Calculated properties

With r2SCAN meta-GGA, we obtain for trigonal CdHg$_2$Te$_3$ (cadmium mercury telluride) [#156] a mean atomic volume of 35 Å3/atom. Calculations on Mo3WO12 [P1] with RS-DDH+SOC yield a calculated E$_g$^dir of 3.276 eV.